Simulation summary

formula  case  functional  remark  ΔE_ads for the molecularly adsorbed state (negative = stable) [eV]
amorphous HfO2 with 6.7 OH per nm²  (cyclopentadienyl)indium adsorbed on a full inhibitor layer of (dimethylamino)trimethylsilane (bound by SiMe3(NMe2) + H* → SiC3H9* + C2H7N; 2.5 per nm²), 1.19 nm² cell  HSE06-D3(BJ)//r2SCAN+rVV10  not checked against measurements; one patch of a glass that a learned potential made  -0.75
bare Cu(111)  bis(ethylcyclopentadienyl)ruthenium adsorbed on a full inhibitor layer of 1,3-diisopropylimidazol-2-ylidene (bound by IiPr → IiPr*; 1.3 per nm²), less one molecule per cell,, 1.48 nm² cell  optB88-vdW//r2SCAN+rVV10  not checked against measurements  -1.36
bare TiN(100)  Mo(CO)6 adsorbed on a full inhibitor layer of bis(dimethylamino)dimethylsilane (bound by SiMe2(NMe2)2 → SiC4H12N* + C2H6N*; 1.1 per nm²), less one molecule per cell,, 1.78 nm² cell  rev-vdW-DF2//r2SCAN+rVV10  not checked against measurements; its electronic state is in doubt  -1.25
amorphous SiO2 surface bearing 4.1 OH groups per nm²  tetrakis(dimethylamido)hafnium adsorbed on a full inhibitor layer of (dimethylamino)dimethyl(octyl)silane (bound by SiMe2(nOct)(NMe2) + H* → SiC10H23* + C2H7N; 2.8 per nm²), 1.45 nm² cell  optB88-vdW//r2SCAN+rVV10  not checked against measurements; one patch of a glass that a learned potential made; the slab has a lower form  -1.32
amorphous Ta2O5 with 4.7 OH per nm² on which Ru(chd)(CO)3 has adsorbed as Ru(chd)(CO)2* with release of CO  H2 adsorbed, 1.27 nm² cell  rev-vdW-DF2//r2SCAN+rVV10  not checked against measurements; one patch of a glass that a learned potential made; the precursor's own reaction is doubtful; the slab has a lower form  -0.08
bare Pt(111) slab  tricarbonyl(trimethylenemethane)ruthenium adsorbed on a full inhibitor layer of pyridine (bound by pyridine → C5H4N* + ½ H2; 4.2 per nm²), 1.67 nm² cell  rev-vdW-DF2//r2SCAN+rVV10  not checked against measurements  -0.43
H/Si0.5Ge0.5(100)-(2×1) (two H per dimer, one on each atom)  MoO2Cl2 adsorbed, 1.22 nm² cell  r2SCAN+rVV10  not checked against measurements; one random arrangement of the alloy  -0.46
rutile SnO2(110) terminated by 4.7 terminal and 4.7 bridging OH groups per nm²  MoO2Cl2 adsorbed on a full inhibitor layer of (dimethylamino)trimethylsilane (bound by SiMe3(NMe2) + H* → SiC3H9* + C2H7N; 2.3 per nm²), less one molecule per cell,, 1.29 nm² cell  rev-vdW-DF2//r2SCAN+rVV10  not checked against measurements; sensitive to the slab's thickness  -0.58
Ru(0001)-(2×2)-O (0.25 ML, hcp sites)  MoCl5 adsorbed, 1.01 nm² cell  rev-vdW-DF2//r2SCAN+rVV10  not checked against measurements  -3.58
bare Si-Co-Si-terminated CoSi2(111) surface  HfCl4 adsorbed on a full inhibitor layer of (dimethylamino)trimethylsilane (bound by SiMe3(NMe2) → SiC5H14N* + H*; 2.7 per nm²), 1.10 nm² cell  optB88-vdW//r2SCAN+rVV10  not checked against measurements  -0.49
β-Si3N4(0001) with 6.0 Si-H and 6.0 NH per nm²  tricarbonyl(trimethylenemethane)ruthenium adsorbed, 1.50 nm² cell  HSE06-D3(BJ)//r2SCAN+rVV10  not checked against measurements  -0.63
Co(0001), with a full layer of H in fcc hollows  tricarbonyl(trimethylenemethane)ruthenium adsorbed, 0.84 nm² cell  RPBE//r2SCAN+rVV10  not checked against measurements  0.27